We ran PBEsol+D3 on a Ge dopant on an As site in CaMgAsI (space group Pmm2) (1 out of 8) and found that its net spin moment of the cell is 1 μB and its largest spin moment on one atom is 0.513 μB.

When D019 WCo3 is calculated with r2SCAN, the density of states within about 0.4 eV of the Fermi level is 0.598 states/eV per atom, the spin polarisation near the Fermi level is -0.63 % and the largest spin moment on one atom is 0.762 μB.

When Cs2PtC2 (space group P-3m1) is calculated with PBE, the energy of formation is -0.14 eV per atom.

We ran PBE on the (001) surface of Al4SiO8 (space group C2/m) (7.4 Å film) and found that its surface energy is 1.49 J/m².